Calculated properties

DFT (r2SCAN) gives HfTiS4 [Cmmm] a calculated min. direct gap of 0.200 eV.